the reactant complex of the gas-phase protolysis HfCl4 + CH3C(O)OH → Hf(CH3C(O)O)Cl3 + HCl, singlet by r2SCAN-D4//ωB97X-D3(BJ) (remark: not checked against measurements) -> enthalpy minus the summed enthalpies of the isolated reactants, all at 298 K -89.5 kJ/mol
hydroxylated (111)-oriented slab of bixbyite In2O3 with 3.4 bridged OH groups per nm², C atom (in C2H6In; bonded to 3 H and In; C-In 2.17 Å) of the adsorbed product of the step O-H* + InMe3 → O-InMe2* + CH4, areal coverage of 0.56 per square nanometer by r2SCAN ΔSCF on r2SCAN+rVV10 geometries (remark: its lab check passed, but had no case like this; the product may have lower forms) -> BE(C 1s) relative to E_vac of the surface prior to adsorption (single-line experimental calibration) 288.34 eV
GaN, complex formed by arsenic on the nitrogen site and iron on the gallium site, charge +1, spin 2, about C3v symmetry, nucleus: Ga with 4 N at 1.94 to 2.00 Å, 4.66 Å from the atom with the most spin by PBEsol on HSE06 geometries (remark: may be spin-contaminated; the isotropic part lacks core polarization) -> ⁶⁹Ga isotropic hyperfine coupling 1.48 MHz, anisotropic part (A∥ − a_iso)/2 of the ⁶⁹Ga hyperfine interaction 0.37 MHz
isolated Ta⁰–Hg⁰ atom pair, lowest-energy state found, classical scattering from the repulsive branch, Hg incident on Ta at rest, as a function of laboratory energy by scalar-relativistic r2SCAN (remark: not checked against measurements) -> stopping cross section due to elastic nuclear collisions at 211 eV 595 eV Å², stopping cross section due to elastic nuclear collisions at 633 eV 1180 eV Å², stopping cross section due to elastic nuclear collisions at 2109 eV 2340 eV Å², stopping cross section due to elastic nuclear collisions at 6326 eV 4130 eV Å²
(001)-oriented polar orthorhombic Hf0.5Zr0.5O2 (space group Pca2_1) between short-circuited oxygen-terminated RuO2(100) electrodes, 8 cation planes thick, ordered alloy, rutile RuO2 strained to fit the film, abrupt single-domain model, polarization counted from cubic fluorite, with 1 O removed for each outermost cation at its top interface, polarized away from the top interface by PBEsol on r2SCAN+rVV10 geometries (remark: not checked against measurements; an electrode reconstructed; sensitive to spin; sensitive to spin in the reference capacitor; the reference film became distorted at an interface) -> change in the top electron barrier on going from the stoichiometric to the off-stoichiometric interface -1.32 eV
second transition state in the aqueous cleavage of the Si-O bond of Si(OSiH3)2(CH3)-OSiH3 (a cluster model of a low-k organosilicate) by water (helped by F⁻), 3 further explicit waters, etchant at 1 mol/L, associative path; at this point: 2 H transfers by ωB97M-V/SMD//B3LYP-D4 -> Si-O WBO (bond to leaving group) 0.48, IAO partial charge of the central Si 1.76 e, q_IAO(leaving O) -1.02 e
RhCl(CO)2 on Cl/Rh(211) at an Cl precoverage of 5.6 atoms/nm², 1.07 nm² of surface per periodic cell by r2SCAN+rVV10//rev-vdW-DF2 (remark: the same calculation in rev-vdW-DF2 missed its lab check on clean surfaces; the layer rearranges into a higher form than its reference, and a lower one may exist; an adsorbed state may be short-lived; it may split as it lands; the slab's lower magnetic state isn't used) -> change in adsorption energy relative to the clean surface (positive = weaker binding) 1.25 eV
O vacancy with added 2 H near the interface of SiO2 on the polar faces of 4H-SiC, depth 0.7 Å in a-SiO2 from interface 2, on C-face 4H-SiC (000-1) by hybrid DFT (HSE06) (remark: one site in one model; the passivant doesn't stay bonded at the defect; its depth differs with its charge) -> integrated spin density in charge state +2 0.00 μB
hydrolytic Si–N scission mediated by aqueous H3PO4 in a SiF3-NHSi(NH2)3 cluster representing silicon nitride, microsolvated by 3 extra waters, 1 mol/L etchant, associative route, not the most favorable path found by PBE0-D3(BJ)/SMD//B3LYP-D4 (remark: this method missed its lab check; ωB97M-V's Si-N barriers are far below those from measured etch rates) -> Δ‡G at 25 °C (greatest increase from the reactants or any preceding local minimum) 22.9 kJ/mol
monoclinic (P21/c) Hf0.5Zr0.5O2 with Y on 6.25% of cation sites and H on 3.12% of anion sites, cell and ions relaxed to zero stress, single Hf15Zr15Y2O62H2 SQS cell by DFT (LDA) -> mean static relative permittivity at constant strain 17.9, lowest principal low-frequency permittivity at constant strain, electronic plus ionic 14.9, intermediate principal static dielectric constant (strain-clamped) 18.7, largest principal low-frequency dielectric constant, clamped (fixed strain) 20.1
O interstitial in amorphous Ga-Zn-O (Ga:Zn = 2:1), site whose charge-0 minimum is a peroxide ion, with neighbours Ga (1.96 Å), Zn (2.02 Å) for one O and Zn (1.98 Å), Ga (1.98 Å) for its partner O by HSE06 (relaxed in HSE06) (remark: a learned potential made the glass; not checked against measurements, and a related check on crystals missed; the RPA puts such levels lower in energy; one site in one model; includes a lasting rearrangement of the glass) -> transition level (0/-2) below E_c 1.68 eV
amorphous Al2O3 with 7.2 OH per nm², N atom (bonded to 2 C and Ta; one of 4 alike) of intact adsorbed Ta(NMe2)5, coverage 0.45 per nm² by r2SCAN ΔSCF on r2SCAN+rVV10 geometries (remark: not checked against measurements; one small patch, and a learned potential made the glass; the surface is metastable, as it has a lower form; partly dissociated, with a bond stretched by over 18%; at best metastable, as a reacted form is lower; a bond of the surface opens) -> ΔBE(N 1s) referenced to N with 2 C neighbors and one Ta neighbor in gaseous Ta(NMe2)5, 5-atom average -0.47 eV, ΔBE_initial(N 1s) vs. N bonded to 2 C and Ta in gas-phase Ta(NMe2)5, 5-atom mean 0.28 eV, final-state (screening) part of the N 1s shift relative to N bonded to 2 C and Ta in gaseous Ta(NMe2)5, a mean over 5 such atoms -0.75 eV
GaAs, complex formed by carbon on the arsenic site and silicon on the gallium site, charge 0, atom: Ga with 1 C at 2.10 Å and 3 As at 2.50 to 2.53 Å, 2.1 Å from the defect by HSE06 ΔSCF on r2SCAN geometries (remark: such values missed their lab check, which had only other elements; one k-point can split like atoms by about 0.3 eV) -> Ga 2p binding energy shift with respect to the pristine bulk 0.04 eV
Si(111), with one H on each top Si atom, after 7.8 exchanges per nm² of H for F, one impact of a neutral 25 eV Ar atom, incident along the normal, on a line that passes 1.72 Å from F 1.6 Å above the top and 1.72 Å from Si at the top, slab at 0 K, depths below the host's highest atom, negative above it by r2SCAN molecular dynamics (remark: one trajectory, not a mean) -> projectile kinetic energy at 1.2 fs 25.02 eV, projectile kinetic energy at 7.1 fs 24.93 eV, projectile kinetic energy at 13 fs 24.24 eV, projectile kinetic energy at 19.1 fs 22.25 eV, projectile kinetic energy at 25.5 fs 20.02 eV, projectile kinetic energy at 32.4 fs 15.55 eV
AlN, sodium on the aluminum site, charge -1, spin 1/2, about Cs symmetry, nucleus: Al with 4 N at 1.81 to 1.91 Å, 5.12 Å from the atom with the most spin, mean of 2 alike by hybrid DFT (HSE06) (remark: the isotropic part lacks core polarization) -> smallest-magnitude principal value of the ²⁷Al hyperfine tensor -0.88 MHz, aluminum-27 A-tensor principal value ranked second by magnitude -1.78 MHz, largest-magnitude principal component of A(²⁷Al) -1.84 MHz
NbSi2 (P6222), hafnium on the silicon site, chemical potentials bounded by the elemental phases or spontaneous vacancy formation, competing compounds not considered by RPBE on r2SCAN geometries (remark: not checked against measurements) -> solution energy of Hf under Nb-rich conditions, relative to bulk Hf 0.88 eV, solution energy of Hf under Si-rich conditions, relative to bulk Hf 1.67 eV
Ge on Si's site near the interface of pseudomorphic Si0.5Ge0.5 on Si(001), 7.5 Å into the Si from interface 1, at a site bonded to 4 Si, Fermi level at the VBM of Si0.5Ge0.5, against Ge and Si by DFT (r2SCAN) (remark: one site in one model; not checked against measurements) -> defect formation energy in charge state 0 0.03 eV
CuAlP2S6 monolayer with the CuInP2S6 prototype structure, relaxed from a polar starting point, upward polarization by DFT-PBEsol (remark: not checked against measurements; another form is lower than the polar one) -> vacuum-aligned VBM (upper-side vacuum) -5.677 eV, CBM vs. vacuum (top surface) -3.464 eV
amorphous phase of In-Ga-Zn-O with 3:2:1 cation stoichiometry, O atom (neighbours Ga at 1.94 Å (which has 5 O), Zn at 1.94 Å (4 O), In at 2.03 Å (5 O)), defect-free, melt-quenched sample 3, broadened by 1 eV, energy scale aligned to the experimental peak of ZnO by r2SCAN with a full core hole (remark: such values missed their lab check; a learned potential made the glass) -> leading-edge position of the O K-edge XAS at σ_abs = 0.25 Mb 531.51 eV, E_centroid (O K-edge XAS, 528–548 eV) 538.80 eV, position of the 1st of 3 absorption peaks at the O K edge 534.3 eV, O K-edge absorption peak energy (2nd of 3 peaks) 536.8 eV, O K-edge XANES peak position (peak 3 of 3) 538.3 eV
monoclinic ZrO2 (P21/c), complex formed by lanthanum on the zirconium site and nitrogen on the oxygen site, global-minimum configuration found for each charge state by hybrid DFT (HSE06) (remark: not checked against measurements) -> relaxation volume of the defect with charge +1, electron chemical potential at the VBM 16.2 Å^3, Ω_rel for q = +1 with E_F at the conduction-band minimum 15.6 Å^3
gas-phase dissociation CoH(cod) → CoH + cod, cod: 1,5-cyclooctadiene by ωB97M-V//ωB97X-D3(BJ) (remark: not checked against measurements; a ground state's spin is unsure) -> dissociation energy at 0 K 1.48 eV
4H-SiC (space group P6₃mc) in which Mn replaces 2.78% of the Si atoms (1.3×10²¹ cm⁻³), periodic array of neutral dopants, site beside 4 C (quasi-cubic), at the undoped r2SCAN lattice, lowest competing form, moved to the site beside 4 C (hexagonal), site symmetry 3m by DFT (r2SCAN) (remark: not checked against measurements) -> total energy relative to the favored structure with 3m site symmetry 0.03 eV, mean radius R_1 of the first coordination shell of Mn 1.960 Å, smallest interatomic separation between Mn and its nearest neighbors (NN) 1.954 Å, d_max(Mn–NN) 1.962 Å, off-site displacement of the manganese atom 0.01 Å, spin magnetic moment per dopant atom 3 μB
Zn(C2H5)* + H* → Zn* + C2H6* on the Pt(111) surface by optB88-vdW//rev-vdW-DF2 (remark: this method puts whole depositions too far uphill) -> reaction energy E_rxn, non-interacting separate adsorbates -0.22 eV
WC (P-6m2), bound Br–vacancy pair, with the vacancy on the W site,, Br adjacent to 6 C and 2 W by PBEsol on rescaled r2SCAN geometries (remark: not checked against measurements; the small cell strains the interstitial, raising its energy) -> vacancy trapping energy of interstitial bromine neglecting zero-point energy (positive when trapping is favorable) 8.18 eV, E_b(Br–vacancy) for interstitial Br (positive = bound, incl. r²SCAN ZPE) 8.21 eV